Simulation summary

Li2La2O2TeSe [P4mm] was studied in r2SCAN meta-GGA, where its formation energy per atom equals -2.6 eV per atom.
Within r2SCAN meta-GGA, CoRuAs6 [C2/m] is found to have a formation energy per atom of -0.2 eV per atom.
Within r2SCAN+U, NaUO2Br2 [Amm2] is found to have a formation energy per atom of -2.5 eV per atom.
LiBi [P4/mmm] was studied in r2SCAN meta-GGA, where its formation energy per atom equals -0.4 eV per atom.
Within r2SCAN meta-GGA, TlBi2O4Br [P4/mmm] is found to have a formation energy per atom of -1.1 eV per atom.
Within r2SCAN+rVV10, HgGaAlSe4 [I-4] is found to have a formation energy per atom of -0.7 eV per atom.
Within r2SCAN meta-GGA, Lu(OH)3 (lutetium hydroxide) [R-3] is found to have a formation energy per atom of -2.1 eV per atom.
Fr3AgF6 [C2/m] was studied in r2SCAN meta-GGA, where its formation energy per atom equals -2.3 eV per atom.
C13H11Cl3O2S4Zn [P-1] was studied in r2SCAN+rVV10, where its formation energy per atom equals -0.2 eV per atom.
La2NiPt3Ge4 [P-4m2] was studied in r2SCAN meta-GGA, where its formation energy per atom equals -0.9 eV per atom.
SrCuAgGe2 [I-4m2] was studied in r2SCAN meta-GGA, where its formation energy per atom equals -0.3 eV per atom.
Within r2SCAN meta-GGA, C1b MnPtSn is found to have a formation energy per atom of -0.6 eV per atom.
Mg2InBi [P4/mmm] was studied in r2SCAN+rVV10, where its formation energy per atom equals -0.1 eV per atom.
Within r2SCAN+U, In2NpBr6 [P21/c] is found to have a formation energy per atom of -1.3 eV per atom.
Within r2SCAN meta-GGA, Ba3ScRu2O9 [P-3m1] is found to have a formation energy per atom of -2.5 eV per atom.
orthorhombic rhodium silicide was studied in r2SCAN meta-GGA, where its formation energy per atom equals -0.8 eV per atom. Experimentally, RhSi (P213) has a formation enthalpy of -122.17 kJ/mol.